Computed values

crystal	space group	method	result	experimental value
Sr<sub>2</sub>HfReO<sub>6</sub>	P2<sub>1</sub>/c	r2SCAN meta-GGA	mass density 8.10 g/cm³; E<sub>coh</sub> per atom 6.38 eV/atom	-
half-Heusler LiMgBi	F-43m	DFT (PBE)	mass density 5.02 g/cm³; E<sub>coh</sub> per atom 2.31 eV/atom	-
ThP<sub>2</sub>	P4/nmm	r2SCAN meta-GGA	mass density 7.38 g/cm³; decomposition energy (negative if stable) 96 meV atom⁻¹; E<sub>coh</sub> per atom 5.41 eV/atom; electronic density of states at the Fermi level N(E<sub>F</sub>) 0.32 per eV per atom	-
Sm<sub>3</sub>O<sub>4</sub>Br	Cmcm	DFT (PBE)	mass density 6.47 g/cm³; decomposition energy (negative if stable) -12 meV atom⁻¹	Sm3O4Br (phase not stated): density 6.64 g/cm³ (orthorhombic)
KB<sub>2</sub>F<sub>7</sub>	P2<sub>1</sub>/c	r2SCAN meta-GGA	mass density 2.40 g/cm³; decomposition energy (negative if stable) 4 meV atom⁻¹; E<sub>coh</sub> per atom 5.09 eV/atom	-
HfGePo2Te2	Cm	vdW-DF-cx	mass density 8.65 g/cm³; electronic density of states at the Fermi level N(E<sub>F</sub>) 0.02 per eV per atom	-
caesium metavanadate	Pbcm	DFT (PBE)	mass density 3.39 g/cm³; decomposition energy (negative if stable) -41 meV atom⁻¹; E<sub>coh</sub> per atom 5.48 eV/atom	-
PtBe<sub>2</sub>	Pnma	r2SCAN meta-GGA	mass density 11.35 g/cm³; decomposition energy (negative if stable) 35 meV atom⁻¹; E<sub>coh</sub> per atom 5.05 eV/atom; electronic density of states at the Fermi level N(E<sub>F</sub>) 0.23 per eV per atom	-
LiAuCl<sub>2</sub>	R-3m	r²SCAN+rVV10	mass density 5.54 g/cm³; decomposition energy (negative if stable) 37 meV atom⁻¹; E<sub>coh</sub> per atom 3.21 eV/atom	-
tungsten(V) oxytrichloride	P4<sub>2</sub>/mnm	r²SCAN+rVV10	mass density 4.70 g/cm³; decomposition energy (negative if stable) -11 meV atom⁻¹; E<sub>coh</sub> per atom 4.52 eV/atom	-
NaAs	P21/c	r2SCAN meta-GGA	mass density 3.47 g/cm³; decomposition energy (negative if stable) -27 meV atom⁻¹; E<sub>coh</sub> per atom 2.49 eV/atom	-
K<sub>2</sub>Be(CO<sub>3</sub>)<sub>2</sub>	C2/c	r²SCAN+rVV10	mass density 2.29 g/cm³; decomposition energy (negative if stable) 3 meV atom⁻¹; E<sub>coh</sub> per atom 5.51 eV/atom	-